TaI5 (Pnma): theory against experiment

Density
- calculated, rev-vdW-DF2: 5.89 g/cm³
- measured: 5.8 g/cm³ (orthorhombic)